r2SCAN predicts that Pr2BiO2 [I4/mmm] (remark: 4f moments left out) has a net spin moment of 0.00 Bohr magnetons per atom.
r²SCAN+rVV10 gives InAlSe3 [P6_1] a net spin moment of 0.00 Bohr magnetons per atom.
r2SCAN predicts that Y2CuAl3 [R-3m] has a net spin moment of 0.00 Bohr magnetons per atom.
r²SCAN+rVV10 predicts that Ta3In [P4/mmm] has a net spin moment of 0.00 Bohr magnetons per atom.